Computed values

Compound  Space group  System  Functional  Remark  Result  experimental value
monoclinic ZrHf₂Se₆  C2/m, No. 12  free-standing 2D crystal, 2L  r2SCAN+D3(BJ)  -  average nearest-neighbor distance 2.666 Å; thickness t measured between outermost atomic centres 9.352 Å; avg. interlayer spacing 6.221 Å  -
CsMgBi  P4/nmm  (100) surface, 5.0 Å film  HSE06  -  electron affinity (EA) 1.46 eV  -
tetragonal PtCo₄Mn₃  P-4m2, No. 115  point defect Ir_Co (site 2 of 3), on 1 of 16 sublattice sites  PBEsol  doubtful  substitution energy -0.47 eV  -
orthorhombic Al₅Rh₆Hf  Cmmm, No. 65  (010) surface, 18.9-Å-thick slab  HSE06  -  density of states N(E) averaged over approximately EF ± 0.2 eV 0.329 states/eV per atom  -
Y3AlO  Pm-3m  -  optB88-vdW  -  density of states N(E) averaged over approximately EF ± 0.4 eV 0.572 states/eV per atom  -
Zn2SiO4  I-42d  Mo substituting for Zn, 1 in 16  HSE06  -  calculated max. energy gap near EF 2.558 eV; calculated energy of the lowest unoccupied state relative to the highest occupied state 1.204 eV; net μ_spin per cell 4 μ_B  undoped Zn2SiO4 (willemite, R-3): band gap = 5.4 eV
TaNi5  C2/m  (100) surface, 11.4 Å film  HSE12s  doubtful: it includes the strain energy of another functional's geometry  surface energy 2.27 J/m^2  -
Ca4AgCuN2  Amm2  (110) surface, 7.1 Å film  N12  doubtful: it includes the strain energy of another functional's geometry  surface energy 1.10 J/m^2  -